Computed values

r2SCAN meta-GGA predicts that CaHfCu2 [P4/mmm] has a Ca 3d partial density of states at the Fermi level per eV per Ca atom of 0.60, a Hf 5d partial density of states at the Fermi level per eV per Hf atom of 0.97 and a Cu 3d partial density of states at the Fermi level per eV per Cu atom of 0.11.
r2SCAN meta-GGA gives La₄CuN [Pmmn, #59] a La 5d partial density of states at the Fermi level per eV per La atom of 0.98, a La 4f partial density of states at the Fermi level per eV per La atom of 0.080, a Cu 3d partial density of states at the Fermi level per eV per Cu atom of 0.067 and a N 2p partial density of states at the Fermi level per eV per N atom of 0.085.
r2SCAN meta-GGA gives IrSn₃Ge [C2/m, #12] an Ir 5d partial density of states at the Fermi level per eV per Ir atom of 0.21, a Sn 5s partial density of states at the Fermi level per eV per Sn atom of 0.061, a Sn 5p partial density of states at the Fermi level per eV per Sn atom of 0.19, a Ge 4s partial density of states at the Fermi level per eV per Ge atom of 0.067 and a Ge 4p partial density of states at the Fermi level per eV per Ge atom of 0.23.
r2SCAN meta-GGA predicts that Ca₆AgGa₂ [P4₂/mnm, #136] has a Ca 3d partial density of states at the Fermi level per eV per Ca atom of 0.27, an Ag 4d partial density of states at the Fermi level per eV per Ag atom of 0.012, a Ga 4s partial density of states at the Fermi level per eV per Ga atom of 0.018 and a Ga 4p partial density of states at the Fermi level per eV per Ga atom of 0.28.
r2SCAN+U predicts that Sr3NiIr2O9 [P-3m1] has a Sr 4d partial density of states at the Fermi level per eV per Sr atom of 0.027, a Ni 3d partial density of states at the Fermi level per eV per Ni atom of 0.037, an Ir 5d partial density of states at the Fermi level per eV per Ir atom of 0.69 and an O 2p partial density of states at the Fermi level per eV per O atom of 0.14.
r2SCAN meta-GGA gives La₄Ni₃Ga [Pmm2, #25] a La 5d partial density of states at the Fermi level per eV per La atom of 0.84, a La 4f partial density of states at the Fermi level per eV per La atom of 0.087, a Ni 3d partial density of states at the Fermi level per eV per Ni atom of 0.31, a Ga 4s partial density of states at the Fermi level per eV per Ga atom of 0.015 and a Ga 4p partial density of states at the Fermi level per eV per Ga atom of 0.48.
r2SCAN meta-GGA gives Mg₃RhPt₂ [P4/mmm, #123] a Rh 4d partial density of states at the Fermi level per eV per Rh atom of 0.38 and a Pt 5d partial density of states at the Fermi level per eV per Pt atom of 0.18.
r2SCAN meta-GGA predicts that Co2NiGa [Cmcm] has a Co 3d partial density of states at the Fermi level per eV per Co atom of 0.76, a Ni 3d partial density of states at the Fermi level per eV per Ni atom of 0.41, a Ga 4s partial density of states at the Fermi level per eV per Ga atom of 0.057 and a Ga 4p partial density of states at the Fermi level per eV per Ga atom of 0.16.
r2SCAN meta-GGA predicts that ZrTiAl [P6₃/mmc, #194] has a Zr 4d partial density of states at the Fermi level per eV per Zr atom of 1.06, a Ti 3d partial density of states at the Fermi level per eV per Ti atom of 1.37 and an Al 3p partial density of states at the Fermi level per eV per Al atom of 0.19.
r2SCAN meta-GGA predicts that Li2AgNpS4 [P2/m] has an Ag 4d partial density of states at the Fermi level per eV per Ag atom of 0.20, a Np 6d partial density of states at the Fermi level per eV per Np atom of 0.023, a Np 5f partial density of states at the Fermi level per eV per Np atom of 0.65 and a S 3p partial density of states at the Fermi level per eV per S atom of 0.23.
r2SCAN meta-GGA gives Ba2ZnSn3 [Fmmm] a Ba 5d partial density of states at the Fermi level per eV per Ba atom of 0.63, a Zn 3d partial density of states at the Fermi level per eV per Zn atom of 0.010, a Sn 5s partial density of states at the Fermi level per eV per Sn atom of 0.054 and a Sn 5p partial density of states at the Fermi level per eV per Sn atom of 0.35.
r2SCAN meta-GGA gives SrFe₄Ge₆ [I-42m, #121] a Sr 4d partial density of states at the Fermi level per eV per Sr atom of 0.17, a Fe 3d partial density of states at the Fermi level per eV per Fe atom of 0.91, a Ge 4s partial density of states at the Fermi level per eV per Ge atom of 0.026 and a Ge 4p partial density of states at the Fermi level per eV per Ge atom of 0.19.